Formula	Symmetry	System	Theory	Remark	Result
O vacancy near the amorphous HfO₂/amorphous InGa₃Zn₂O₈ interface	-	2.0 Å into the amorphous HfO2 from interface 1, total charge +1, reaction: H in the O vacancy → the vacancy + H on a nearby anion	r²SCAN	one path at one site in one model; may include a change elsewhere in the stack; the products have a lower arrangement; only H's modes are counted; not checked against measurements	zero-point correction to the forward barrier (with hydrogen) -0.066 eV; zero-point correction to the forward barrier (with deuterium) -0.047 eV; zero-point correction to the reverse barrier (with hydrogen) -0.150 eV; zero-point correction to the reverse barrier (with deuterium) -0.106 eV; zero-point correction to the reaction energy (with hydrogen) 0.084 eV; zero-point correction to the reaction energy (with deuterium) 0.059 eV
beta-Si3N4	P63/m	Sb on N's site, charge -1, spin 1/2, on the N site with 3 Si at a mean 1.74 Å, about Cs symmetry, nucleus: Sb with 3 Si at 2.36 to 2.39 Å, part of the defect, 2.36 Å from the atom with the most spin	DD-PBE0 on HSE06 geometries	this charge is never the stable one	quadrupole coupling eQVzz/h of ¹²¹Sb 387 MHz; net spin on the atom (in its Voronoi cell) 0.006 electrons
Rh_n (n = 2) on an α-cristobalite SiO₂(101) slab carrying 4.9 surface Si-CH₃ units per nm²	-	unreacted with the surface	GGA-PBEsol	the same calculation in r2SCAN+rVV10 missed its lab check; rests on an intact structure that is metastable against reacting with the surface	energy of the heaped or upright form less the flat-lying form 1.03 eV
glassy InGaZnO₄	-	O atom (bonded to 2 In and 1 Ga; 3.43 Å from the defect) at an O vacancy holding one H (charge -1; as H on metal; the missing O was bonded to 2 Ga and 1 Zn; nearest metals In at 2.0 Å, In at 2.1 Å, In at 2.4 Å, Ga at 2.8 Å and Ga at 3.5 Å)	HSE06 on r2SCAN geometries	such values missed their lab check; a learned potential made the glass; it may ionize in a larger cell; metals trap two of the electrons, and in HSE06 such forms are almost never as stable as charge +1	quadrupole coupling C_Q of ¹⁷O 5.75 MHz
monoclinic HfO₂	P2₁/c	substitutional Mn on the Hf site, charge +1, spin 2, about C1 symmetry, nucleus: O with 3 Hf at 2.05 to 2.14 Å, 5.19 Å from the atom with the most spin	DD-PBE0 on HSE06 geometries	the ground state is unsure	isotropic ¹⁷O hyperfine coupling a -2.88 MHz; axial ¹⁷O hyperfine coupling b (A∥ = a + 2b) -3.64 MHz; net spin on the atom (in its Voronoi cell) 0.084 electrons
ion-pair production in the gas phase (e + PtBr₂(CO)₂ → PtBr(CO)₂⁺ + Br⁻ + e)	-	-	PBE0-D3(BJ)//ωB97X-D3(BJ)	not checked against measurements	thermochemical threshold energy at 0 K 7.96 eV
S-substitutional Ni in freestanding ML 2H-WS₂	-	-	rev-vdW-DF2	a lower bound, as the guest's own compounds aren't counted; not checked against measurements	formation energy when neutral (W-rich, with Ni from fcc Ni) 2.14 eV; formation energy when neutral (S-rich, with Ni from fcc Ni) 3.39 eV
elementary step cyclo[CH₂CHCHCHCHCHCHCH]* + O* -> cyclo[CHCHCHCHCHCHCHCH]* + OH* on the Cu(111) surface	-	-	harmonic transition-state theory on r2SCAN+rVV10//rev-vdW-DF2	the same calculation in rev-vdW-DF2 missed its lab check on barriers	log10 of the forward rate constant in s⁻¹ (200 °C, per site at unit coverages) 8.1; log10 of the forward rate constant in s⁻¹ (300 °C, per site at unit coverages) 9.0; log10 of the forward rate constant in s⁻¹ (400 °C, per site at unit coverages) 9.6; log10 of the backward rate constant in s⁻¹ (300 °C, per site at unit coverages) 1.3